We ran LAK on r2SCAN geometries on an O atom (bonded to 3 In; 2.85 Å from the defect) at an O vacancy holding one H (charge +1; as H on metal; the missing O was bonded to 3 In and 1 Ga; nearest metals Ga at 1.7 Å, In at 2.4 Å, In at 2.4 Å, In at 2.8 Å and Zn at 3.5 Å) in amorphous In-Ga-Zn oxide (In:Ga:Zn = 5:1:6) (remark: such values missed their lab check; a learned potential made the glass) and found that its ¹⁷O quadrupole coupling constant (C_Q) is 4.72 MHz. We ran LAK on r2SCAN geometries on an In atom (bonded to 5 O; 3.96 Å from the defect) at an O vacancy holding one H (charge +1; as H on metal; the missing O was bonded to 2 In and 1 Ga; nearest metals In at 2.0 Å, Ga at 2.0 Å, In at 2.1 Å, Ga at 3.2 Å and Zn at 3.6 Å) in amorphous indium gallium zinc oxide with an atomic ratio of In:Ga:Zn = 2:1:2 (remark: such values missed their lab check, which had only other elements; a learned potential made the glass; includes a lasting rearrangement of the glass; the sign means little, as η is near 1) and found that its indium-115 quadrupolar coupling C_Q is -148 MHz. When vacancy-mediated migration of Cr in hexagonal AlTi2C (P63/mmc) (on Al's site, paired with a vacancy of Al) is calculated with r²SCAN, the Bader charge on Cr in the most stable configuration is -0.58 e, the magnetic moment of Cr in the lowest-energy state is 3.50 μB, the relaxation volume in the lowest-energy state is 0.8 Å^3, the minimum Cr-Ti distance in the ground state is 2.88 Å and the minimum Cr-Al distance in the ground state is 2.98 Å. We ran HSE06 on polar orthorhombic (Pca21) Hf0.25Zr0.75O2 with Sc on 12.5% of the cation sites and compensating vacancies on 3.12% of the O sites (stress-free, one quasi-random Zr21Hf7Sc4O62 cell, single domain, axis 1 the long one and 3 along the polarization as counted from fluorite) (remark: not checked against measurements; the polar phase is strongly distorted) and found that its elastic stiffness C44 is 70 GPa, its elastic stiffness C55 is 50 GPa and its elastic stiffness C66 is 87 GPa. We ran LAK with a full core hole on r2SCAN geometries on the O atom (of those within 4 Å) whose 1s level changes most at an O vacancy (charge 0) in amorphous-phase Ga2O3 (remark: such values missed their lab check; a learned potential made the glass; some sites include a lasting rearrangement of the glass) and found that its O K-edge XAS center-of-mass shift vs. the same atom with no defect (avg. of 33 sites) is -0.11 eV, its change in centroid energy of an atom's O K-edge absorption on introducing the defect, lowest of 33 sites is -0.59 eV, its defect-induced shift of the O K-edge XAS centroid for the same atom (highest of 33 sites) is 0.28 eV, its O K-edge NEXAFS centroid shift scatter (1σ, N = 33 sites) is 0.20 eV and its mean change in the first moment of the O K-edge absorption spectrum of each atom on introducing the defect, over the 28 O atoms bonded to 3 Ga is -0.10 eV. When thermal IrSi ALD on IrSi(011) (Si termination, b < a < c) with IrF6 as the precursor and Si2Cl6 followed by H2 as co-reactants (doses: 10 Pa for 2 s then 100 Pa for 10 s then 100 Pa for 10 s, with 5 s purges) is calculated with a mean-field microkinetic model on optB88-vdW//rev-vdW-DF2 (worse than guessing on published processes) (remark: this model missed its lab check; saturation is unsure, as dense layers rebuild the surface; no growth of IrSi; that may be false, as this functional puts deposition too far uphill), the net Ir loading per cycle at T = 200 °C is 0.066 atoms/nm². When a Mo atom (in F5Mo; bonded to 5 F, and to O of the surface) of reacted MoF6 (split into F5MoO (with O from the slab, on In) and F (on In)) on bare (111) slab of bixbyite-phase In2O3 (coverage 0.56 per nm²) is calculated with HSE06 ΔSCF on r2SCAN+rVV10 geometries (remark: its lab check passed, but had no case like this; its calibration, in a metal, may not carry over; other products may be lower; less sure, as electrons probably drifted into a level that the hole pulls down; functionals disagree widely; less sure for a transition metal in a compound), the EB(Mo 3d5/2) (adsorbate-free surface E_vac = 0, calibrated to one experimental line) is 240.21 eV. When the band of the Si-O stretch of O bonded to Hf and Si (one mode per cell) at the reacting site before the step O-H* + O-HfCl3* → (O)2HfCl2* + HCl (earlier: HfCl4 binds at O-H and loses Cl as HCl) on amorphous SiO2 surface with 4.1 OH groups per nm² (1.5 nm² cell) is calculated with r2SCAN+rVV10 (remark: one small patch, and a learned potential made the glass), the mean bond distance of the stretching bonds is 1.589 Å, the bond-parallel Cartesian force constant k∥ between the two bonded atoms is 29.4 eV/Å² and the participation of the named motion in the band is 61 %. When the 98 O atoms in amorphous indium gallium zinc oxide with an atomic ratio of In:Ga:Zn = 3:1:1 (defect-free, quenched sample 8) is calculated with r²SCAN (remark: not checked against measurements; a learned potential made the glass), the average initial-state O 1s binding energy shift of the 8 atoms bonded to 3 In and 1 Ga, relative to the average over all O atoms is 0.28 eV, the average initial-state O 1s binding energy shift of the 9 atoms bonded to 3 In and 1 Zn, relative to the average over all O atoms is 0.23 eV, the O 1s XPS binding energy shift from the all-O average (initial-state approximation, mean of the 10 sites coordinated to 4 In) is 0.20 eV, the average initial-state O 1s binding energy shift of the 7 atoms bonded to 1 In and 2 Ga, relative to the average over all O atoms is -0.06 eV and the average initial-state O 1s binding energy shift of the 8 atoms coordinated by 1 In, 1 Ga and 1 Zn relative to the overall O average is -0.18 eV. We ran HSE06 on r2SCAN geometries on interstitially incorporated La in amorphous MgSiO3 (Fermi level at mid-gap) (remark: not checked against measurements; a learned potential made the glass) and found that its stable charge state q is 3 e. We ran r2SCAN with HSE06 band edges on S_F in α-aluminum fluoride (remark: an unsure finite-size correction; the carriers may be the host's own; a charge may not be stable; the host's gap may be too narrow; this method missed its lab check) and found that its ε(4+/3+) − Ev is 1.00 eV and its Ec − ε(4+/3+) is 9.51 eV. We ran DD-RSH-CAM on Sn_C in orthorhombic Si2CN4 (silicon carbodiimide nitride) (Aea2) (remark: the carriers may be the host's own; a charge may not be stable) and found that its ε(3+/2+) − Ev is 0.77 eV, its Ec − ε(3+/2+) is 6.69 eV, its ε(2+/+) − Ev is 1.51 eV and its Ec − ε(2+/+) is 5.94 eV. We ran DD-r2SCAN on Sb_La in hexagonal lanthanum oxide (P-3m1) (net spin 0 μB at charge +2 and 1 μB at charge +1, in a metastable form at charge +1) (remark: one charge is never the lowest (negative U)) and found that its mass-weighted displacement ΔQ between charge states +2 and +1 is 7.48 amu^½ Å and its maximum atomic displacement between charge states +2 and +1 is 0.83 Å. When the N_P–O_P complex in zinc blende gallium phosphide (charge -1) is calculated with r²SCAN (remark: such values missed their lab check, which had only other elements; one k-point can split like atoms by about 0.3 eV), the Ga 2p initial-state CLS (binding-energy scale, perfect-crystal reference) of one atom at a distance of 1.2 Å from the defect centre is -0.14 eV, the Ga 2p initial-state CLS (binding-energy scale, perfect-crystal reference) of one atom at a distance of 2.0 Å from the defect centre is 0.18 eV, the Ga 2p initial-state CLS (binding-energy scale, perfect-crystal reference) of one atom at a distance of 2.8 Å from the defect centre is 0.00 eV, the Ga 2p initial-state CLS (binding-energy scale, perfect-crystal reference) of one atom at a distance of 2.9 Å from the defect centre is 0.15 eV, the Ga 2p initial-state CLS (binding-energy scale, perfect-crystal reference) of one atom at a distance of 3.1 Å from the defect centre is -0.04 eV and the P 2p initial-state CLS (binding-energy scale, perfect-crystal reference) of one atom at a distance of 3.1 Å from the defect centre is -0.39 eV. We ran LAK on r2SCAN geometries on an O atom (bonded to 1 Ga and 2 Zn; 2.52 Å from the defect) at an O vacancy holding two H (charge +2; as one H on metal and a hydroxyl; the missing O was bonded to 2 Ga and 1 Zn; nearest metals Zn at 1.7 Å, Ga at 1.8 Å, Ga at 3.0 Å, Ga at 3.1 Å and Ga at 3.6 Å) in amorphous ternary oxide containing gallium and zinc in a mole ratio of 1 to 1 (remark: such values missed their lab check; a learned potential made the glass; includes a lasting rearrangement of the glass) and found that its ¹⁷O quadrupole coupling constant (C_Q) is 3.69 MHz. When the gas-phase protolysis MoO2Cl2 + CH3C(O)OH → MoO2(CH3C(O)O)Cl + HCl is calculated with ωB97M-V//ωB97X-D3(BJ) (remark: this method missed its lab check on transition metals' reaction enthalpies), the enthalpy of reaction at 298 K is 3.6 kJ/mol, the Gibbs free energy of reaction at 100 °C and 1 bar is 14.2 kJ/mol, the Gibbs free energy of reaction at 200 °C and 1 bar is 17.4 kJ/mol, the Gibbs free energy of reaction at 300 °C and 1 bar is 20.5 kJ/mol and the Gibbs free energy of reaction at 400 °C and 1 bar is 23.5 kJ/mol.